Within r2SCAN meta-GGA, the (110) Pu2Pt2In surface (space group P4/mbm) (half a layer of In termination above Pu) is found to have an isotropic surface stress f (tensile positive) of 0.6 N/m. Within r2SCAN meta-GGA, the (111) La2NiRuO6 surface (space group P21/c) (4 O termination above O) is found to have an isotropic surface stress f (tensile positive) of 1.2 N/m. the (110) ZrPd5 surface (space group Cmmm) (half a layer of Pd termination above Pd, Pd and Zr) was studied in r2SCAN meta-GGA, where its isotropic surface stress f (tensile positive) equals 1.7 N/m. the (111) Mg5CdS6 surface (space group C2/m) (Mg2S2 termination above MgCdS2) was studied in r2SCAN meta-GGA, where its isotropic surface stress f (tensile positive) equals 0.8 N/m. Within r2SCAN meta-GGA, the (101) ZrGa surface (space group I41/amd) (Ga termination above Zr and Ga) is found to have an isotropic surface stress f (tensile positive) of 1.6 N/m. Within r2SCAN meta-GGA, the (10-10) surface of GdAuSn (space group P63mc) (ending in half a plane of Gd over AuSn) is found to have an isotropic surface stress f (tensile positive) of -0.1 N/m. The (10-1) surface of Hf6C5O (space group C2/m) (ending in Hf6C5O over Hf6C5O) was studied in r2SCAN meta-GGA, where its isotropic surface stress f (tensile positive) equals 2.8 N/m. Within r2SCAN meta-GGA, the (110) surface of Ni2ZrSn (space group Fm-3m) (ending in Ni2ZrSn over Ni2ZrSn) is found to have an isotropic surface stress f (tensile positive) of 2.8 N/m. Within r2SCAN meta-GGA, the (10-11) BaScPd2Ga2 surface (space group P-3m1) (half a layer of Sc termination above Pd) is found to have an isotropic surface stress f (tensile positive) of 0.0 N/m. The (11-20) surface of KMo3Te3 (space group P63/m) (ending in Te over Te and Mo) was studied in r2SCAN+rVV10, where its isotropic surface stress f (tensile positive) equals 0.1 N/m. the (0001) Sr2Rh3Ir surface (space group R-3m) (half a layer of Ir termination above Sr) was studied in r2SCAN meta-GGA, where its isotropic surface stress f (tensile positive) equals 1.8 N/m. Within r2SCAN+rVV10, the (011) surface of K2OsCOBr5 (space group Pnma) (ending in O over KBr) is found to have an isotropic surface stress f (tensile positive) of 0.2 N/m. Within r2SCAN meta-GGA, the (110) FeSb2O6 surface (space group P42/mnm) (3 O termination above Fe2Sb4O6) is found to have an isotropic surface stress f (tensile positive) of 1.2 N/m. Within r2SCAN meta-GGA, the (100) surface of MgCu2-type SrAl2 (space group Fd-3m) (ending in half a plane of Sr over 2 Al) is found to have an isotropic surface stress f (tensile positive) of 0.4 N/m. Within r2SCAN meta-GGA, the (101) D022 VNi3 surface (half a layer of Ni termination above Ni and V) is found to have an isotropic surface stress f (tensile positive) of 2.6 N/m. Within r2SCAN+rVV10, the (101) surface of InBi (space group P4/nmm) (ending in In over Bi) is found to have an isotropic surface stress f (tensile positive) of 0.0 N/m. The (10-1) surface of Sb4As2Se3 (space group C2/m) (ending in half a plane of Se over Se and Sb) was studied in r2SCAN+rVV10, where its isotropic surface stress f (tensile positive) equals 0.5 N/m. Within r2SCAN meta-GGA, the (001) GdCoSi surface (space group P4/nmm) (Gd termination above Si) is found to have an isotropic surface stress f (tensile positive) of 0.7 N/m. Within r2SCAN+rVV10, the (100) rock-salt CeSb surface (CeSb termination above CeSb) is found to have an isotropic surface stress f (tensile positive) of 0.7 N/m. the (111) CsCl-type PdAl surface (half a layer of Pd termination above Al) was studied in r2SCAN meta-GGA, where its isotropic surface stress f (tensile positive) equals 2.4 N/m. The (010) surface of Zr3RuO (space group Cmcm) (ending in half a plane of O over Zr) was studied in r2SCAN meta-GGA, where its isotropic surface stress f (tensile positive) equals -1.0 N/m. Within r2SCAN+rVV10, the (100) Sr8N4S surface (space group F-43m) (2 Sr termination above 2 N) is found to have an isotropic surface stress f (tensile positive) of 1.0 N/m. Within r2SCAN meta-GGA, the (100) CuS2 surface (space group Pnnm) (S termination above Cu) is found to have an isotropic surface stress f (tensile positive) of 1.2 N/m. Within r2SCAN meta-GGA, the (10-10) Y3Sc3NiTe2 surface (space group P-62m) (Y termination above Te) is found to have an isotropic surface stress f (tensile positive) of 0.1 N/m.